Computed values

The reaction O-H* + benzaldehyde → O-(benzaldehyde·H)* on methylated a-SiO₂ (SiOCH model) with 2.8 Si-CH₃ and 1.4 OH per nm² (1.45 nm² surface unit cell) was studied in r2SCAN+rVV10 (remark: one patch of a glass that a learned potential made; the slab may have a lower form), where its q_B(reacting H, TS) from Bader charge analysis equals 0.66 e and its q_B(reacting C, TS) from Bader charge analysis equals 0.85 e.
An O atom (of a hydroxyl; neighbours Ga at 1.91 Å (which has 4 O), Ga at 1.95 Å (5 O); H at 1.016 Å; 1.02 Å from the defect) at interstitial H (charge +1; as a hydroxyl; nearest metals Ga at 2.3 Å, Ga at 2.5 Å, In at 2.7 Å, In at 3.1 Å and In at 3.3 Å) in a-In-Ga-O (cation ratio In:Ga = 2:1) was studied in HSE06 on r2SCAN geometries (remark: such values missed their lab check; a learned potential made the glass; includes a lasting rearrangement of the glass), where its C_Q(¹⁷O) equals 5.26 MHz and its electric field gradient asymmetry parameter equals 0.38.
Within HSE06-D3//r2SCAN+rVV10, BuSH adsorbed on bare Ge(100), with buckled dimers (p(2×2)) (intact molecule, surface coverage 0.78 nm^-2) (remark: the same calculation in r2SCAN+rVV10 missed its lab check) is found to have an adsorption energy (negative if bound) of -1.43 eV.
Within transition-state theory on optB88-vdW//r2SCAN+rVV10, bis(ethylcyclopentadienyl)ruthenium adsorbed on a full inhibitor layer of HCOOH (bound by HCOOH → CHO2* + ½ H2; 5.6 per nm²) on bare TiN(100) (1.78 nm² cell) (remark: not checked against measurements; with estimated vibrations) is found to have an activation energy for molecular desorption from the Arrhenius equation at 250 °C of 0.89 eV, a log10 of the first-order rate constant for molecular desorption in s⁻¹ at 150 °C of 7.6, a log10 of the first-order rate constant for molecular desorption in s⁻¹ at 250 °C of 9.6 and a log10 of the first-order rate constant for molecular desorption in s⁻¹ at 350 °C of 11.0.
the unimolecular decomposition of the free MoI cation to I + Mo⁺ was studied in ωB97M-V//ωB97X-D3(BJ) (remark: not checked against measurements; includes a large, rough spin-orbit shift), where its dissociation energy D_0 equals 1.64 eV.
Within PBE0-D3(BJ)//ωB97X-D3(BJ), the gas-phase dissociative ionization e⁻ + Mo(iPrCp)H → Mo(iPrCp) + H⁺ + 2 e⁻ (remark: not checked against measurements; a ground state's spin is unsure) is found to have a thermochemical onset at 0 K of 16.69 eV.
Within B2GP-PLYP-D3(BJ)//ωB97X-D3(BJ), the gas-phase dissociation ZrCpMe3 → ZrCpMe2 + CH3 (remark: not checked against measurements) is found to have a BDE at 0 K of 3.07 eV.
AlI adsorbed on Al/Ir-terminated IrAl(110) was studied in RPBE//rev-vdW-DF2 (remark: the same calculation in rev-vdW-DF2 missed its lab check on binding energies), where its harmonic ΔG_ads at 200 °C, 10 Pa equals -1.74 eV, its harmonic ΔG_ads at 300 °C, 10 Pa equals -1.49 eV and its harmonic ΔG_ads at 400 °C, 10 Pa equals -1.24 eV.
Within PBEsol, a cluster of 2 molybdenum atoms on an octahedrally coordinated (1T) PtSe₂ monolayer (lowest total energy among the structures sampled, no cluster-surface reaction) (remark: the same calculation in r2SCAN+rVV10 missed its lab check; rests on an intact structure that is metastable against reacting with the surface; the program warned about an electronic state) is found to have an E_b/n relative to isolated adatoms (positive = attractive) of 0.89 eV and an energy cost of splitting off one atom as an isolated adatom of 1.78 eV.
Within scalar-relativistic LDA, an isolated pair of neutral Ga and Cs atoms (lowest electronic state found, spin-unrestricted) (remark: unlike r2SCAN's) is found to have a net number of unpaired electrons at 0.35 Å of 2 and a net number of unpaired electrons at 0.4 Å of 2.
Within LC-ωPBE-D3(BJ)/SMD//B3LYP-D4, the aqueous cleavage of the Si-H bond of Si(SiH3)3-H (a cluster model of silicon) by HF with acetic acid (3 more waters included explicitly, 1 mol dm⁻³ etchant with its components already associated, proceeds directly with no adduct) (remark: this method missed its lab check; the change with temperature is unreliable) is found to have a log10 of the pseudo-first-order Eyring rate constant per bond in s⁻¹ at 80 °C and 1 mol/L preassociated etchant of -2.2.
Within r2SCAN-D4//ωB97X-D3(BJ), gaseous RhClBr2⁻ (quartet, anion of: dibromochlororhodium) (remark: a ground state's spin is unsure) is found to have an electronic energy of the S = 1/2 state relative to the S = 3/2 state of 0.10 eV.
Within harmonic transition-state theory on RPBE//rev-vdW-DF2, the reaction Mo(C6H6)2* → Mo(cyclo[CCHCHCHCHCH])(C6H6)* + H* on Mo(110) precovered with 4.6 H per nm² (1.75 nm² surface supercell) (remark: may be too fast, as any rise to the separated fragments isn't counted) is found to have a log10(k_f/s⁻¹) at 200 °C of 5.8, a log10(k_f/s⁻¹) at 300 °C of 7.0 and a log10(k_f/s⁻¹) at 400 °C of 7.9.
Cu_{Zr} in monoclinic zirconia (charge +2, spin 3/2, about C1 symmetry, nucleus: O with 3 Zr at 2.09 to 2.16 Å, 3.93 Å from the atom with the most spin) was studied in PBEsol on HSE06 geometries (remark: a lower, rearranged state exists; the ground state is unsure), where its a_iso(¹⁷O) equals -1.39 MHz, its anisotropic part b of the ¹⁷O hyperfine interaction (A∥ = a_iso + 2b) equals -4.54 MHz and its net spin within the atom's Voronoi cell equals 0.094 electrons.
Vac_{In} in bixbyite indium oxide (charge +1, spin 1, on the In site with 6 O at a mean 2.19 Å, about C1 symmetry, nucleus: O with 3 In at 2.17 to 2.29 Å, with the most spin) was studied in DD-PBE0 on HSE06 geometries (remark: a lower, rearranged state exists; the state is in doubt), where its a_iso(¹⁷O) equals -23.3 MHz, its anisotropic part b of the ¹⁷O hyperfine interaction (A∥ = a_iso + 2b) equals -65.0 MHz, its C_Q(¹⁷O) equals -14.4 MHz and its net spin within the atom's Voronoi cell equals 0.903 electrons.
Within r2SCAN+rVV10, the reaction SiH4(g) + H* → SiH3* + H2(g) (exchange with a surface group; the molecule's H atom bonds to the surface group's H atom, and the rest of the molecule stays on the surface) at a surface P atom on H-covered GaP(001)-2×2 (one H on each dimer, 1.18 nm² cell) (remark: not checked against measurements) is found to have an activation barrier relative to the adsorbed state of 1.40 eV, a transition-state energy relative to the separated reactants of 1.15 eV, a ΔE‡_rev (adsorbed products) of 0.79 eV and a ΔE‡_overall, largest rise from any state to a subsequent one, desorption step included of 1.40 eV.
the conversion of H₂O and GeH(GeH₃)₂(SiH₃) to GeH(OH)(GeH₃)₂ and SiH₄ in an aqueous medium (un-ionized molecules at 1 M in pure water, without explicit solvation) was studied in LC-ωPBE-D3(BJ)/SMD//B3LYP-D4 (remark: checked against only a few measurements), where its ΔG at 25 °C equals 11.0 kJ/mol.
purple plague (AuAl₂) in Fm-3m was studied in r2SCAN, where its lattice parameter a equals 6.0121 Å. Experiment gives AuAl2 (Fm-3m) a = 6.01 Å (fluorite type).
A Cl atom (bonded to Al of the surface) of reacted GeCl4 (split into Cl3Ge (on Al and O) and Cl (on Al)) on bare α-Al₂O₃ (0001) substrate (surface concentration Γ = 0.73 nm⁻²) was studied in PBEsol ΔSCF on r2SCAN+rVV10 geometries (remark: its lab check passed, but had no case like this; other products may be lower), where its Cl 2p3/2 core ionization energy (relative to the vacuum level of the surface with no adsorbate, calibrated using one experimental peak) equals 202.94 eV.
the gas-phase dissociation Hf(MeCp)⁺ → Hf⁺ + MeCp was studied in ωB97M-V//ωB97X-D3(BJ) (remark: not checked against measurements; a ground state's spin is unsure; spin-contaminated; an atom's spin-orbit lowering may be too small), where its dissociation energy D_0 equals 4.73 eV.
Within PBEsol, Ru substituting for Al at the (211) twin boundary in θ-CuAl₂ (Γ = 1/0.74 atoms/nm²) (remark: not checked against measurements) is found to have a change in ideal work of separation per segregant atom, Rice-Wang thermodynamic model, segregant at its most favourable site on either fracture surface (negative if embrittling) of 0.41 eV.
a regular Zn-O bond near the interface of amorphous Al2O3 on amorphous InGa3Zn2O8 (0.5 Å into the amorphous InGa3Zn2O8 from interface 2, total charge 0, reaction: Zn-O + H2 → Zn-H + H-O) was studied in HSE06 + transition-state theory with a kT/h prefactor (remark: one path at one site in one model; the H2 is bound to the site; not checked against measurements), where its log10 of the backward rate constant in s⁻¹, including ZPE correction, at 125 °C equals 10.6 and its log10 of the backward rate constant in s⁻¹, including ZPE correction, at 400 °C equals 11.7.
wurtzite AlN with Gd on 8.33% of the cation sites ((0001) film at +1% biaxial strain, one quasi-random Al44Gd4N48 cell) was studied in r2SCAN (remark: not checked against measurements), where its piezoelectrically stiffened longitudinal sound velocity along the c axis equals 9.45 km s⁻¹.
gaseous Ir(acac)(C4H6) (name: (acetylacetonato)(butadiene)iridium) was studied in PBE0-D3(BJ)//ωB97X-D3(BJ) (remark: not checked against measurements), where its first vertical ionization energy equals 7.11 eV, its ionization energy (adiabatic) equals 6.93 eV, its adiabatic electron affinity (EA_a) equals 0.24 eV and its VDE (anion) equals 0.47 eV.